| Crystal | Symmetry | System | Theory | Remark | Result | lab value |
|---|---|---|---|---|---|---|
| ZnSnPAs | R3m, no. 160 | - | PET-OMAD-S (machine-learned potential) | - | volume 24 Å³/atom | - |
| Y₃Ru₂In | P4/mmm, no. 123 | - | PET-OMat-S (machine-learned potential) | - | shear modulus (Hill average) 38.38 GPa; Young's modulus (Hill average) 99.73 GPa; elastic constant C11 155.7 GPa; elastic constant C12 58.77 GPa; elastic constant C13 49.83 GPa; elastic constant C33 123.0 GPa | - |
| CaCdSi | P6₃/mmc, no. 194 | - | LDA | - | formation energy -0.4 eV/atom | - |
| Sn₂GePb₅ | Pm, no. 6 | ε_biax = +1.5% in the (001) plane | PET-OMat-S (machine-learned potential) | - | energy relative to the unstrained cell 2.955 meV/atom; mean in-plane stress, positive in tension 0.810 GPa | - |
| hexagonal CdSe | - | ε_biax = -0.5% in the (112̄0) plane | HSE06 | - | calculated smallest direct gap 1.576 eV | unstrained CdSe (wurtzite, P63mc): band gap = 1.75 eV (298 K) |
| Y₂AlN₃ | Immm, no. 71 | ε_biax = +2.4% in the (010) plane | r2SCAN | - | energy relative to the unstrained cell 16.09 meV/atom; mean in-plane stress, positive in tension 7.888 GPa | - |
| GaAl3As3Sb | Cm | - | PBEsol | without LO-TO splitting | highest zone-center phonon frequency 355 cm-1 | - |
| Sc₂AgGa₃ | P3m1, no. 156 | with the lattice vectors of Sc₂CuGa₃ | PBEsol | without LO-TO splitting | highest zone-center phonon frequency 269 cm-1 | - |